[HSE06] Cd2Li2TlRbTe4 (C222, orthorhombic): average electron effective mass = 0.39 m₀
[PBEsol+D3] CCl2F2 (Fdd2, orthorhombic), at 1 GPa: average electron effective mass = 3.07 m₀